First-principles data

compound	symmetry	system	functional	total energy per atom referenced to zero strain [meV atom⁻¹]	mean in-plane stress σ∥ (positive = tensile) [GPa]
CdZn2O3	Imm2	+0.75% biaxial strain in the (001) plane	DFT (r2SCAN)	0.333	0.542
3R-CuAlO2	-	(0001) biaxial strain, ε = +1.2%	rigid-ion Morse (force field)	3.330	4.407